Computed values

Crystal  Space group  Case  Method  Computed band gap [eV]
Mg2YPd2  I4/mmm  fixed Mg2YNi2 cell  hybrid DFT (HSE06)  0.00
Ba6GeO8  Fm-3m  -  DD-r2SCANH  2.86